As measured, Si0.5Ge0.5 (alloy, amorphous) has an optical gap of 1.43 eV (film, hydrogenated a-Si,Ge:H, about 50 at.% Ge, magnetron sputtered, Tauc plot). When SiGe (R3̄m, #166) is calculated with PBE0, the computed widest DOS gap near the Fermi level E_F is 1.790 eV and the computed E_LUMO − E_HOMO is 1.790 eV.